DFT results

Q: What does WC give for substitutional silver on the magnesium site in Mg2InCr3S8 in R-3m (on 1 of 4 sublattice sites) (remark: not the ground state)?
A: The total magnetization of the cell is 17 Bohr magnetons and the highest spin magnetic moment among all atomic sites is 2.882 Bohr magnetons.

Q: What does DFT-PBEsol give for a (110) slab of Ca2V2O7 in C2/m (11.2 Å thick film)?
A: The valence band maximum below the vacuum level is 6.8 eV.

Q: What does DFT (LDA) give for LaYIrZn in F-43m?
A: The DOS within ~0.4 eV of EF is 0.598 states/eV per atom.

Q: What does DFT-PBEsol give for substitutional gold on the nickel site in γ′-Ni3Al in Pm-3m (on 1 of 24 sublattice sites)?
A: The ΔE_sub is 0.4 eV.

Task: estimate the rVV10 result for K2Rh2SeS3 in Cm (remark: doubtful: it includes the strain energy of another functional's geometry).
Answer: ΔEf -0.8 eV per atom

Task: estimate the hybrid DFT (HSE06) result for substitutional silicon on the indium site (site 3 of 4) in In3AsSb2 in P-4m2 (on 1 of 12 sublattice sites) (remark: doubtful: it includes the strain energy of another functional's geometry).
Answer: ΔE_sub 1.5 eV

Task: estimate the DFT-PBEsol result for substitutional zinc on the cadmium site (6-fold site) in Au3Cd5 in C2/c (on 1 of 20 sublattice sites).
Answer: DOS within ~0.4 eV of EF 0.214 states/eV per atom

Q: What does hybrid DFT (HSE06) give for a (0001) film of Pt2Au (about 14 Å thick ({111} on the underlying cubic axes), with Ir for the outermost Pt)?
A: The WF is 6.2 eV.

Task: estimate the hybrid DFT (HSE06) result for PtAg in Pmmn.
Answer: computed Eg 0.0 eV

Q: What does PBEsol+DMFT give for Al substituting for Mo in D019 MoCo3 in P63/mmc (1 in 6)?
A: The largest long-lived d-shell local moment in the paramagnetic state is 0.257 Bohr magnetons and the largest instantaneous d-electron local moment is 1.771 Bohr magnetons.

Task: estimate the OFR2 result for BaSr3PBr5 in Imm2 (remark: doubtful: it includes the strain energy of another functional's geometry).
Answer: ΔEf -2.2 eV per atom

Task: estimate the HSE06+D3(BJ) result for a 2D sheet of HfZrTi2Se8 in C2/m (1-layer slab).
Answer: computed Eg 0.6 eV

Task: estimate the hybrid DFT (HSE06) result for substitutional gallium on the tin site (site 1 of 3) in ordered Sn0.1875Ge0.8125 in Cm (on 1 of 6 sublattice sites).
Answer: computed gap between the highest occupied and lowest unoccupied levels 0.000 eV

Task: estimate the hybrid DFT (HSE06) result for MgZrO3 in R3c.
Answer: median of the energy distribution of optical transitions 10.79 eV

Q: What does r2SCAN+rVV10 give for substitutional iron on the nickel site (site 1 of 2) in Ni3Se4O10Cl2 in C2/m (dopant: Fe, 11.1%) (remark: not the ground state)?
A: The total magnetization of the cell is 20 Bohr magnetons and the highest spin magnetic moment among all atomic sites is 3.557 Bohr magnetons.

Task: estimate the DFT-PBEsol result for Ni substituting for Cu in K5CuSb2 in R-3m (1 in 4).
Answer: total magnetization of the cell 1 Bohr magnetons and highest spin magnetic moment among all atomic sites 0.584 Bohr magnetons

Task: estimate the PET-OMat-S (machine-learned potential) result for a neutral vacant sulfur site (site 2 of 3) in ordered PbS0.5Se0.5 in Pm (24 atoms per supercell, pure elements as reference).
Answer: defect formation energy 2.2 eV

Q: What does hybrid DFT (HSE06) give for a neutral Ti interstitial in Ba2ZrTiO6 in Fm-3m (30-atom cell, from the pure elements) (remark: doubtful: it includes the strain energy of another functional's geometry)?
A: The defect formation energy is 4.9 eV.

Task: estimate the EAM (force field) result for Co2Pd3Ni2 in R3m.
Answer: lowest zone-centre optic mode frequency (negative when imaginary) 47.76 cm^-1

Q: What does DFT (r2SCAN) give for a (010) slab of PbSn5Se6 in C2/m (19.0 Å thick film)?
A: The mean NN distance is 2.865 Å, the vertical distance between the film's topmost and bottommost nuclei is 17.10 Å and the separation of the closest pair of atoms is 2.757 Å.

Q: What does DFT-PBEsol give for Na4CuAgCl6 in Cmmm?
A: The θD from elastic constants is 252.7 K.

Task: estimate the DFT-PBEsol result for the (100) surface of In5P2As3 in C2 (9.5 Å film).
Answer: surface formation energy 0.8 J/m^2

Q: What does LAK give for Au substituting for Si in Hf3Si2 in P4/mbm (1 in 12) (remark: doubtful: it includes the strain energy of another functional's geometry)?
A: The ΔE_sub is 1.5 eV.

Task: estimate the DFT-PBEsol result for MgIr8 in I4/mmm.
Answer: lowest zone-centre optic mode frequency (negative when imaginary) 106.7 cm^-1